Calculations on an O atom (bonded to 3 In and 1 Zn; 3.43 Å from the defect) at interstitial H (charge +1; as a hydroxyl; nearest metals In at 2.5 Å, In at 2.6 Å, In at 2.8 Å, Ga at 3.1 Å and In at 3.1 Å) in amorphous mixed oxide of indium, gallium and zinc in the atomic proportions 4:1:1 with LAK on r²SCAN geometries (remark: such values missed their lab check; a learned potential made the glass) yield an oxygen-17 quadrupolar coupling C_Q of -2.95 MHz.
With HSE06 on r²SCAN geometries, we obtain for an O atom (bonded to 2 In and 1 Zn at 1.87 to 2.24 Å) in reduced-density amorphous InGaZnO4 (ρ = 4.75 g cm⁻³) (pristine, quenched model 8) (remark: such values missed their lab check; a learned potential made the glass) an oxygen-17 quadrupolar coupling C_Q of 4.64 MHz.
With HSE06 on r²SCAN geometries, we obtain for an O atom (bonded to 3 Ga; 3.60 Å from the defect) at an O vacancy holding two H (charge +2; as one H on metal and a hydroxyl; the missing O was bonded to 3 Ga; nearest metals Ga at 1.8 Å, Ga at 1.8 Å, Ga at 2.6 Å, Ga at 3.1 Å and Ga at 3.5 Å) in Ga2O3 in the amorphous phase (remark: such values missed their lab check; a learned potential made the glass) an oxygen-17 quadrupolar coupling C_Q of 6.20 MHz.
Calculations on an O atom (bonded to 2 In and 1 Ga; 3.35 Å from the defect) at an O vacancy (charge 0; the missing O was bonded to 2 In and 1 Ga; nearest metals In at 1.8 Å, In at 2.3 Å, Ga at 2.6 Å, Ga at 3.0 Å and Ga at 3.3 Å) in amorphous mixed oxide of indium, gallium and zinc in the atomic proportions 3:2:1 with LAK on r²SCAN geometries (remark: such values missed their lab check; a learned potential made the glass; it may ionize in a larger cell) yield an oxygen-17 quadrupolar coupling C_Q of 5.25 MHz.
Calculations on an O atom (bonded to 2 In and 1 Ga; 3.59 Å from the defect) at an O vacancy (charge 0; the missing O was bonded to 1 In and 2 Ga; nearest metals Ga at 1.6 Å, Ga at 1.7 Å, In at 2.2 Å, In at 3.3 Å and Ga at 3.5 Å) in amorphous In-Ga oxide (In:Ga = 1:2) with HSE06 on r²SCAN geometries (remark: such values missed their lab check; a learned potential made the glass) yield an oxygen-17 quadrupolar coupling C_Q of 5.18 MHz.
Calculations on an O atom (bonded to 3 In and 1 Zn; 2.56 Å from the defect) at interstitial H (charge -1; as a hydroxyl; nearest metals In at 2.5 Å, Zn at 2.7 Å, In at 2.7 Å, In at 2.8 Å and In at 3.1 Å) in amorphous mixed oxide of indium, gallium and zinc in the atomic proportions 3:1:1 with LAK on r²SCAN geometries (remark: such values missed their lab check; a learned potential made the glass; it may ionize in a larger cell; metals trap two of the electrons, and in HSE06 such forms are almost never as stable as charge +1; includes a lasting rearrangement of the glass) yield an oxygen-17 quadrupolar coupling C_Q of 1.99 MHz.
With HSE06 on r²SCAN geometries, we obtain for an O atom (bonded to 2 In, 1 Ga and 1 Zn; 2.89 Å from the defect) at an O vacancy holding two H (charge +2; as one H on metal and a hydroxyl; the missing O was bonded to 3 In and 1 Ga; nearest metals Ga at 1.8 Å, In at 2.3 Å, In at 2.5 Å, In at 2.5 Å and Ga at 3.6 Å) in amorphous mixed oxide of indium, gallium and zinc in the atomic proportions 2:1:2 (remark: such values missed their lab check; a learned potential made the glass) an oxygen-17 quadrupolar coupling C_Q of 3.08 MHz.
With LAK on r²SCAN geometries, we obtain for an O atom (bonded to 3 In and 1 Zn at 2.08 to 2.25 Å) in amorphous oxide of In and Zn in the atomic ratio 1:1 (pristine, quenched model 2) (remark: such values missed their lab check; a learned potential made the glass) an oxygen-17 quadrupolar coupling C_Q of -2.77 MHz.